DFT results

When the Cu$_5$Sb (010) surface in #12 (d$_{slab}$ = 3.7 Å) is calculated with HSE06 hybrid DFT (remark: doubtful: it includes the strain energy of another functional's geometry), the surface energy is 1.00 J/m2.